We ran DFT (r2SCAN) on NiV2S4 (C2/m) and found that its mean local plus induced spin moment per Ni atom is 1.53 μ_B and its mean local plus induced spin moment per V atom is 1.76 μ_B. We ran r2SCAN+rVV10 on rhombohedral In2BiTe (R-3m) and found that its electronic DOS at the Fermi energy is 0.35 per eV per atom.